{"formula": "Ca3EuCl4F4", "sg": "P4mm", "xc": "HSE06", "theoretical energy band gap [eV]": 3.2}
{"formula": "NpV2O6", "sg": "C2/m", "xc": "HSE06", "ΔE_f [eV/atom]": -3.0}
{"formula": "GdAg24AlRh6F48", "sg": "P1", "xc": "r2SCAN", "crystallographic density D_x [g/cm³]": 6.49, "energy above the lowest-energy combination of other phases [meV/atom]": 15, "cohesion energy [eV/atom]": 3.56}
{"formula": "Sn2SbTe", "sg": "R-3m", "case": "(0001) surface", "xc": "RPBE", "CO adsorption energy using the revised PBE functional of Hammer, Hansen and Nørskov [eV]": -0.01, "COOH adsorption energy using the revised PBE functional of Hammer, Hansen and Nørskov [eV]": 0.78, "difference in adsorption energies ΔΔE_ads(CO − COOH) at the RPBE level [eV]": -0.79}
{"formula": "YHfRe3Os (11-21) surface", "sg": "P63mc", "xc": "r2SCAN", "surface formation energy [J m⁻²]": 2.8}
{"formula": "Li2VO3", "sg": "C2/m", "case": "ion: H, by: interstitial, directions: 3", "xc": "a search for hops corrected in HSE06 (with a learned potential, which alone relaxed some or all structures)", "energy barrier for interstitial hydrogen migration in three dimensions with the HSE06 hybrid functional [eV]": 1.11}
{"formula": "BaAu2SnSe4 (001) surface", "sg": "P-421c", "xc": "r2SCAN", "VBM depth below vacuum [eV]": 5.9}
{"formula": "TiNb3Al8", "sg": "I4/mmm", "xc": "r2SCAN", "crystallographic density D_x [g/cm³]": 4.68, "energy above the lowest-energy combination of other phases [meV/atom]": 34, "cohesion energy [eV/atom]": 4.82, "DOS(E_F) [per eV per atom]": 0.36}
{"formula": "LuSc2SbO7", "sg": "Cmcm", "case": "interstitial Cl", "xc": "the study of a defect (r2SCAN, against HSE06's band edges)", "defect formation energy (DFE) with E_F at the center of the band gap, under defect-favoring growth conditions [eV]": 4.62, "interstitial incorporation energy of chlorine from its elemental phase, with the Fermi level at the centre of the band gap [eV]": 3.42}
{"formula": "rock-salt tantalum(IV) carbide", "xc": "r2SCAN", "r2SCAN full-QHA average linear CTE at room temperature [ppm/°C]": 6.2, "percentage of the positive CTE contribution offset by negative-Grüneisen modes at room temperature (r2SCAN) [%]": 0.00, "lab value": "linear thermal expansion coefficient = 6.6 10⁻⁶/K (293 to 1273 K)"}
{"formula": "Hf3MnCu3Be2", "sg": "P-62m", "xc": "PBEsol", "largest site-resolved magnetic moment [μB]": 2.49, "net magnetization [T]": 0.00, "magnitude of the spin polarization at the Fermi level [%]": 0.00, "min(E_non-FM) − E_FM [meV per magnetic atom]": -6}
{"formula": "NbRh5", "sg": "Cmmm", "xc": "r2SCAN", "atomic volume [Å³/atom]": 14}